Calculations on thiophene adsorbed on amorphous SiO2 with 4.1 OH per nm² (1.45 nm² cell) with transition-state theory on optB88-vdW//r2SCAN+rVV10 (remark: not checked against measurements; one patch of a glass that a learned potential made; the reference surface relaxed to a lower form; the slab has a lower form) yield an Arrhenius E$_{a}$ for molecular desorption at 250 °C of 0.72 eV, a lg(k$_{des}$/s⁻¹), molecular desorption, T = 150 °C of 7.2, a lg(k$_{des}$/s⁻¹), molecular desorption, T = 250 °C of 8.9, a lg(k$_{des}$/s⁻¹), molecular desorption, T = 350 °C of 10.0 and a lg(k$_{des}$/s⁻¹), molecular desorption, T = 450 °C of 10.8.